Simulation summary

r2SCAN+U+rVV10 run on B-V2O5 in C2/c, (111) surface finished: ionization energy = 8.04 eV
r2SCAN+rVV10 run on rhombohedral MgCd₂As₆O₁₈(11-23) slab in R-3m, rhombohedral finished: ionization energy = 7.75 eV
r2SCAN+rVV10 run on monoclinic Li₂LuBiTe₄(001) slab in P2/m, monoclinic finished: ionization energy = 4.49 eV
r2SCAN+rVV10 run on monoclinic ordered Mg₀.₈Zn₀.₂O(10-1) slab in C2/m, monoclinic finished: ionization energy = 5.12 eV
r2SCAN meta-GGA run on monoclinic Ag₂SiO₃(001) slab in C2/c, monoclinic finished: ionization energy = 5.59 eV
r2SCAN meta-GGA run on triclinic SrYMgTaO₆(1-12) slab in P-1, triclinic finished: ionization energy = 6.02 eV
r2SCAN+rVV10 run on tetragonal LiInTe(001) slab in P4/nmm, tetragonal finished: ionization energy = 4.15 eV
r2SCAN meta-GGA run on rhombohedral Sr₃Ge₂Te₆(01-12) slab in R-3c, rhombohedral finished: ionization energy = 4.79 eV